Simulation summary

| compound | symmetry | method | volume [Å3/atom] |
|---|---|---|---|
| cubic V₂TiO₇ | #205 | DFT (PBEsol) | 16 |
| rhombohedral magnesium hafnate (MgHfO₃) | #161 | HSE06 hybrid DFT | 11 |
| orthorhombic GaCo₃Mn₂ | #65 | r2SCAN meta-GGA | 12 |
| orthorhombic CuIr₂Sc₃ | #65 | r2SCAN meta-GGA | 17 |